DFT results

According to LDA, ScAlGa in #74 (remark: doubtful: it includes the strain energy of another functional's geometry) has a mixing enthalpy with respect to Fd-3m ScAl2 and Fd-3m ScGa2 of -26.33 meV/atom.